Q: What does HSE06-D3(BJ)//r²SCAN+rVV10 give for the reaction O-H* + HfCl4 → O-HfCl3* + HCl at a full inhibitor layer of acetic acid (bound by AcOH + OH* → C2H3O2* + H2O; 3.4 per nm²), less one molecule per cell, on amorphous WO3 with 4.1 OH per nm² (a model of tungsten's native oxide) (1.46 nm² cell) (remark: not checked against measurements; one patch of a glass that a learned potential made; other bonds change too)?
A: The E(separated products) − E(separated reactants) is -0.38 eV.

Task: estimate the r²SCAN+rVV10 result for Yb-substituted wurtzite GaN (8.33% cation-site substitution) (0 GPa, Ga₄₄Yb₄N₄₈ quasirandom supercell, single configuration).
Answer: volumetric mass density 6.544 g/cc, effective polar-mode frequency perpendicular to the c-axis 542 cm-1 and effective polar phonon frequency along the c axis 505 cm-1

Q: What does r²SCAN with half a core hole give for an O atom (of a hydroxyl; neighbours In at 2.22 Å (which has 6 O), In at 2.29 Å (6 O), In at 2.36 Å (7 O); H at 0.971 Å; 0.97 Å from the defect) at interstitial H (charge +1; as a hydroxyl; nearest metals In at 2.7 Å, Ga at 2.7 Å, In at 2.8 Å, In at 2.8 Å and Ga at 3.2 Å) in amorphous multicomponent oxide with In, Ga and Zn cations in a mole ratio of 4:2:3 (broadening of 1 eV, energy axis shifted so the ZnO peak matches experiment) (remark: not checked against measurements; a learned potential made the glass)?
A: The X-ray absorption cross-section σ at O K-edge peak 1 of 2 is 1.28 Mb and the O K-edge XANES peak height (absolute cross section, 2nd of 2 peaks) is 1.14 Mb.

Q: What does DFT-r2SCAN give for an O atom (neighbours Zn at 2.06 Å (which has 4 O), Zn at 2.07 Å (5 O), In at 2.07 Å (5 O), In at 2.19 Å (5 O); 2.52 Å from the defect) at an O vacancy (charge +2; the missing O was bonded to 3 In and 1 Zn; nearest metals Zn at 2.1 Å, In at 2.4 Å, In at 2.6 Å, In at 2.7 Å and Zn at 2.8 Å) in a-In-Zn-O (cation ratio In:Zn = 1:1) (remark: not checked against measurements; a learned potential made the glass; without the cell's charged background, about 0.2 eV higher per unit of positive charge; with the core hole its sign may differ)?
A: The ΔE_B(O 1s, initial state) with respect to the pristine-film O average is 0.28 eV and the ΔE_B(O 1s, initial state) with respect to the same site in the defect-free cell is 0.50 eV.

Task: estimate the r²SCAN + T-matrix and Boltzmann transport result for As on Al's site in wurtzite AlN in P63mc (charge +2, no free-carrier scattering, 1e20 defects/cm³) (remark: this method missed its lab check on dopants that give free carriers; the defect's scattering is probably a little low).
Answer: average phonon-defect scattering rate at 2 THz due to force-constant changes only 0.044 ns⁻¹, average phonon-defect scattering rate at 3 THz due to force-constant changes only 0.28 ns⁻¹, average phonon-defect scattering rate at 4 THz due to force-constant changes only 0.94 ns⁻¹, average phonon-defect scattering rate at 6 THz due to force-constant changes only 6.2 ns⁻¹, average phonon-defect scattering rate at 8 THz due to force-constant changes only 34 ns⁻¹ and average phonon-defect scattering rate at 12 THz due to force-constant changes only 40 ns⁻¹

Q: What does HSE06 on r²SCAN+rVV10 geometries give for Gd substituting for Hf at a (011)-oriented head-to-tail 90° domain wall in ferroelectric orthorhombic HfO₂ (Pca21) (b↔c twin, operation (a,c,b), charge state -1, defect at (0.5, 0.5, 0) in the nonpolar parent cell, one defect per 74 Å² of domain wall) (remark: not checked against measurements; the two domains differ here, though by symmetry they shouldn't; the periodic cell distorts the wall's potential step; the wall slides freely from some places; uncorrected for its images' field, which can attract the wall)?
A: The binding energy of the defect to the domain wall, positive for attraction is 0.177 eV.

Task: estimate the rev-vdW-DF2 result for Rh(C₂H₅)(PF₃)₂* + H* → Rh(PF₃)₂* + C₂H₆* on RhAl(110) (Al/Rh termination).
Answer: Rh–C distance in the transition state, breaking bond 2.33 angstrom, transition-state C–H distance for the bond being formed 1.60 angstrom, absolute value of the transition-state imaginary frequency, frozen slab 796 cm-1, Q_ads^TS (Bader, net) -0.88 e and zero-point vibrational energy correction to the forward reaction barrier 0.00 eV

Q: What does r²SCAN+rVV10//rev-vdW-DF2 give for *C₂H₂ → *CHC + *H over W(110) (remark: not checked against measurements)?
A: The ΔE of reaction with adsorbates at infinite separation is -0.11 eV.

Task: estimate the TASK on r²SCAN geometries result for zirconium-doped R3m InGaZnO₄ with a dopant concentration of 1.4×10²¹ cm⁻³ (11.1% of the zinc sites) (Ga/Zn layer-ordered crystal, periodic neutral dopants, pristine r2SCAN cell, no SOC) (remark: the same calculation in HSE06 missed its lab check).
Answer: calculated shift in band-gap energy when the undoped host is given as many electrons, balanced by a uniform positive background charge -0.064 eV, increase in the optical gap ΔE_g,opt (undoped host, equal electron density in jellium) 1.755 eV, optical mass of the pristine host at the same free-electron density with compensating jellium 0.624 m₀ and unscreened ω_p of the jellium-compensated pristine host at equal electron concentration 2.45 eV

Task: estimate the scalar-relativistic r²SCAN result for an isolated pair of neutral Sc and Ni atoms (lowest electronic state found, spin-unrestricted).
Answer: ⟨S²⟩ value at R = 1.8 Å 0.77

Q: What does transition-state theory with Eckart tunneling on ωB97M-V//ωB97X-D3(BJ) give for the gas-phase protolysis SnCl2 + HCOOH → Sn(HCOO)Cl + HCl (remark: this method missed its lab check on rates)?
A: The log10 k at 100 °C (high-pressure limit, k in cm³ molecule⁻¹ s⁻¹) is -14.8, the log10 k at 200 °C (high-pressure limit, k in cm³ molecule⁻¹ s⁻¹) is -14.7, the log10 k at 300 °C (high-pressure limit, k in cm³ molecule⁻¹ s⁻¹) is -14.6 and the log10 k at 400 °C (high-pressure limit, k in cm³ molecule⁻¹ s⁻¹) is -14.5.

Q: What does r²SCAN on HSE06 geometries give for a vacancy of Hf next to a vacancy of O in HfO2 in Pca21 (charge -3, spin 1/2, on the O site with 3 Hf at a mean 2.10 Å, about C1 symmetry, nucleus: O with 2 Hf at 1.93 to 1.99 Å, 3.16 Å from the atom with the most spin) (remark: the electron may be partly the host's own)?
A: The ¹⁷O quadrupole coupling constant is -0.92 MHz and the Voronoi spin population of the atom is 0.036 electrons.

Q: What does harmonic transition-state theory on RPBE//rev-vdW-DF2 give for the reaction MoOCl4* → MoOCl3* + Cl* on Mo(321) precovered with 10.8 H per nm² (1.11 nm² cell) (remark: it may split as it lands; may be too fast, as any rise to the separated fragments isn't counted)?
A: The log10 of the forward rate constant in s⁻¹ at 200 °C is 13.0, the log10 of the forward rate constant in s⁻¹ at 300 °C is 13.1 and the log10 of the forward rate constant in s⁻¹ at 400 °C is 13.1.

Q: What does scalar-relativistic PBE0 give for an isolated pair of neutral B and Ca atoms (lowest electronic state found, relative to the separate atoms) (remark: not checked against measurements)?
A: The pair potential V(r) at r = 1.4 Å is 5.495 eV, the pair potential V(r) at r = 1.5 Å is 3.849 eV, the pair potential V(r) at r = 1.6 Å is 2.624 eV, the pair potential V(r) at r = 1.8 Å is 0.567 eV, the pair potential V(r) at r = 2 Å is -0.604 eV and the pair potential V(r) at r = 2.2 Å is -1.046 eV.

Q: What does ωB97M-V//ωB97X-D3(BJ) give for the gas-phase dissociation Al(OiPr)2 → Al(OiPr) + OiPr (remark: not checked against measurements)?
A: The BDE(0 K) is 2.58 eV.

Task: estimate the ωB97X-D3(BJ) result for gaseous Hf(MeCp)Me (name: methyl(methylcyclopentadienyl)hafnium).
Answer: Hirshfeld atomic charge of Hf 0.37 e, methylcyclopentadienyl ligand charge (Hirshfeld) -0.10 e and methyl ligand charge (Hirshfeld) -0.27 e

Q: What does optB88-vdW//rev-vdW-DF2 give for an adlayer of dmap on Si-terminated NiSi2(111) (1.54 nm² cell, dmap: 1-dimethylamino-2-propoxide) (remark: not checked against measurements)?
A: The ΔE_f per adsorbate at θ = 0.7 nm⁻² (ref. CH₄(g), H₂O(g), NH₃(g), H₂(g)) is 2.47 eV, the ΔE_f per adsorbate at θ = 1.3 nm⁻² (ref. CH₄(g), H₂O(g), NH₃(g), H₂(g)) is 2.44 eV, the ΔE_f per adsorbate at θ = 2.0 nm⁻² (ref. CH₄(g), H₂O(g), NH₃(g), H₂(g)) is 2.40 eV, the ΔE_f per adsorbate at θ = 2.6 nm⁻² (ref. CH₄(g), H₂O(g), NH₃(g), H₂(g)) is 2.59 eV, the ΔE_f per adsorbate at θ = 3.3 nm⁻² (ref. CH₄(g), H₂O(g), NH₃(g), H₂(g)) is 2.71 eV and the ΔE_f per adsorbate at θ = 3.9 nm⁻² (ref. CH₄(g), H₂O(g), NH₃(g), H₂(g)) is 3.04 eV.

Q: What does PBE0-D3(BJ)//ωB97X-D3(BJ) give for the gas-phase ion-pair formation e⁻ + IrCp(CO)(py) → IrCp(CO)⁻ + pyridine⁺ + e⁻ (py: pyridine) (remark: not checked against measurements)?
A: The thermodynamic threshold (T = 0 K) is 9.24 eV.

Task: estimate the r²SCAN+rVV10 result for V_Ge in free-standing monolayer GeSe (puckered) (remark: one charge is never the lowest in HSE06 (negative U); such values missed their lab check).
Answer: E(0/-1) - E_VBM 0.76 eV, E_CBM - E(0/-1) 0.84 eV and ε(0/-1) − E_vac -4.22 eV

Q: What does RPBE give for rhombohedral LiTaO₃ (lithium tantalate) in No. 161 (LiNbO₃ prototype, [101̄1] tensile loading, all other stresses zero) (remark: the structure may change to another form before the highest stress)?
A: The σ_true at 7.5% tensile strain is 7.20 GPa, the σ_true at 8.8% tensile strain is 7.27 GPa, the σ_true at 10% tensile strain is 7.62 GPa and the σ_true at 12.5% tensile strain is 8.64 GPa.

Task: estimate the RPBE on rescaled r²SCAN geometries result for an extra B atom in amorphous Ta2N (in one cell, at the most stable site, with nearby atoms Ta 2.24, Ta 2.25, Ta 2.27, Ta 2.42, Ta 2.43, Ta 2.51, Ta 2.78 Å away, without zero-point energy) (remark: not checked against measurements; a learned potential made the glass).
Answer: solution energy at the most stable site (per atom, from α-rhombohedral B) -1.62 eV

Task: estimate the DD-PBE0 on HSE06 geometries result for Sn on Si's site next to interstitial H in diamond cubic Si in Fd-3m (charge 0, spin 1/2, about C3v symmetry, nucleus: Si with 4 Si at 2.35 to 2.36 Å, 3.95 Å from the atom with the most spin, mean of 3 alike) (remark: this charge is never the stable one; sensitive to the k-mesh; the isotropic part lacks core polarization).
Answer: A_iso(²⁹Si) -8.92 MHz and anisotropic HF interaction constant b for ²⁹Si (defined by A∥ = a + 2b) -3.17 MHz

Q: What does transition-state theory on rev-vdW-DF2//r²SCAN+rVV10 give for the ligand transfer F* + CCl4 → Cl* + CFCl3, which hands Cl to a top Al atom (originally bonded to 3 O and 3 F) on F-terminated α-Al₂O₃(0001) (15.3 F/nm²) (cell area 1.37 nm²) (remark: r2SCAN+rVV10 missed its lab check on barriers; a lower path may exist; a surface atom is also pulled from its site; the products lie above the transition state)?
A: The log10(rate/s⁻¹) per free site, from the gas at 1 Torr and 150 °C is -24.8, the log10(rate/s⁻¹) per free site, from the gas at 1 Torr and 250 °C is -19.4, the log10(rate/s⁻¹) per free site, from the gas at 1 Torr and 350 °C is -15.7, the base-10 logarithm of the forward rate constant in s⁻¹ at 150 °C, with the adsorbed state as the initial state is -16.5, the base-10 logarithm of the forward rate constant in s⁻¹ at 250 °C, with the adsorbed state as the initial state is -10.7 and the base-10 logarithm of the forward rate constant in s⁻¹ at 350 °C, with the adsorbed state as the initial state is -6.8.

Task: estimate the r²SCAN+rVV10 result for Ca and Ge co-doped wurtzite GaN (8.33% and 8.33% of cation sites, respectively) (fully relaxed, single Ga₄₀Ca₄Ge₄N₄₈ SQS, single domain).
Answer: clamped-ion e33 -0.82 C m⁻², internal-strain contribution to the piezoelectric constant e33 1.63 C m⁻² and clamped-ion elastic constant C33 424 GPa